First-principles data

DFT-r2SCAN gives Ag3Te2 (Ibam) a wavelength (dip in reflectance) of 680 nm and a reflectance (dip in reflectance) of 17 %.
r2SCAN+rVV10 predicts that NpCaNaBr₆ (#163) has a formation energy of -1.99 eV per atom.
DFT-r2SCAN predicts that ScYLa₂ (#47) has a shear modulus of 19.9 GPa, a Young's modulus of 49.9 GPa, a Poisson ratio of 0.25, a density of 5.19 g/cm³, a hydrostatic bulk modulus of 33.4 GPa and a universal anisotropy index of 3.6.
r2SCAN+rVV10 gives RbKAu2S2 (Amm2) an electron density of states mass of 0.81 m_e, an effective density of conduction states at 300 K of 1.8e+19 per cm³, a distance to the next conduction band of 0.16 eV, a hole mass of 1.1 m_e, a hole density of states mass of 1.2 m_e and an effective density of valence states at 300 K of 3.4e+19 per cm³.
DFT-r2SCAN predicts that Sr2Pd3Sn (R-3m) has a states at the Fermi level per eV per atom of its element (Sr 4d) of 0.38, a states at the Fermi level per eV per atom of its element (Pd 4d) of 0.20, a states at the Fermi level per eV per atom of its element (Sn 5s) of 0.11 and a states at the Fermi level per eV per atom of its element (Sn 5p) of 0.29.
DFT-HSE06 predicts that Ba₃H₅Cl (#63) has a theoretical least direct gap of 3.49 eV and a theoretical band gap with spin-orbit coupling of 3.38 eV.
r2SCAN+U predicts that ZnNi2AsO6 (P1) has a hole mass (at 11° from the normal to the ac plane) of 4.8 m_e, a hole mass (at 12° from c) of 5.2 m_e and a hole mass (at 5° from a) of 19 m_e.
r2SCAN+U gives Ti₅Pb₅O₁₄ (#1) a hole mass (at 9° from the normal to the ab plane) of 1.4 m_e, a hole mass (at 12° from b) of 2.9 m_e and a hole mass (at 15° from a) of 7.3 m_e.
DFT-r2SCAN predicts that Ni₄ScB (#191) has a plasma frequency of 3.79 eV, a rms Fermi velocity of 3.91 ×10⁵ m/s, a resistivity times mean free path of 14.2 ×10⁻¹⁶ Ω m², a lowest plasma frequency of 2.87 eV, a highest plasma frequency of 5.15 eV and a resistivity times mean free path along best axis of 8.20 ×10⁻¹⁶ Ω m².
DFT-HSE06 predicts that Eu2SnS4 (Pbam) has a theoretical band gap of 0.00 eV.
DFT-r2SCAN predicts that HfSe₂O₆ (#14) has a distance to the next valence band of 0.02 eV.
DFT-r2SCAN gives W2Mn3Si (R-3m) a mean Bader charge (W) of 0.25 e, a mean Bader charge (Mn) of 0.00 e and a mean Bader charge (Si) of -0.50 e.